* hydroxylated α-cristobalite SiO2(101) (single silanols, 4.9 OH/nm²), band of the O-H stretch of hydrogen-bonded OH bonded to Si (one mode per cell) at the reacting site after the step O-H* + Hf(MeCp)2Me(OMe) → O-Hf(MeCp)2Me* + MeOH, lateral cell size 1.6 nm²: PBEsol (remark: not checked against measurements; the product may have lower forms; rough, from few k-points) IIR per cell (in-plane, x + y) 1500 km/mol